Calculated properties

crystal  symmetry  system  functional  result
ordered ZnGa1.5Al0.5O4  No. 166  under biaxial strain of +1.5% in the (0001) plane  DFT-PBEsol  strain perpendicular to the (0001) plane -0.972 %
Re3Se5Te  -  sheet  DFT (r2SCAN)  mean nearest-neighbour (NN) spacing 2.516 Å; vertical distance between the top and bottom atoms 3.540 Å; a-axis length 3.307 Å; unit-cell parameter b 17.73 Å; mean distance between the rhenium site and the 6 closest atoms 2.559 Å